Calculated properties

Formula, Case, Method, Remark, min. harmonic freq. in the band [cm⁻¹], ω_harm (highest mode of the band) [cm⁻¹]
alpha-cristobalite SiO2 (101) surface carrying 4.9 × 10¹⁴ single silanols/cm², "band of the C-C stretch of CH3 bonded to C (mixed with the N-C stretch of CH3 bonded to N; 2 modes per cell) at the reacting site after the step O-H* + Hf(NEtMe)4 → O-Hf(NEtMe)3* + HNEtMe, 1.6 nm² cell", r2SCAN+rVV10, such values missed their lab check in r2SCAN+rVV10; the product may have lower forms, 1008, 1039